CdAuS2 in P-1 by r2SCANh -> theoretical band gap 1.12 eV
Mo5P3 in Amm2 by r2SCAN+rVV10 -> total magnetic moment per atom 0.00 μ_B/atom
RuSnSi2As5 in P-1 by r2SCAN+rVV10 -> D_calc 5.42 g/cm³, decomposition energy (negative if stable) 175 meV per atom, cohesive energy 3.96 eV per atom
Bi2FeTe5 in P-3m1 by r2SCAN+rVV10 -> maximum atomic magnetic moment μ_max 3.43 μ_B, saturation magnetization 0.00 T, modulus of the electron spin polarization P(EF) 0.00 %, magnetic energy difference ΔE = E_other − EFM (lowest-energy other order) -257 meV per magnetic atom
ErNi2ScO5 in P2/c by HSE06 (remark: 4f levels left out) -> theoretical direct band gap 4.68 eV
TcAu2Tl5 in I4/mcm by r²SCAN -> volume 24.1 Å^3/atom
ScGeBO5 in P21/c by r²SCAN -> total magnetic moment per atom 0.00 μ_B/atom
In3C2 in P-1 by r²SCAN -> volume 20.4 Å^3/atom
SrFeC in P21/c by r²SCAN -> bulk elastic modulus 64 GPa
In2HfGeTe6 in P21/m by r²SCAN -> formation energy per atom -0.49 eV per atom
CoPdSe2 in P42/mmc by PBEsol -> bulk elastic modulus 79 GPa
Nb6Sb2H in P-4m2 by r²SCAN -> theoretical band gap 0.00 eV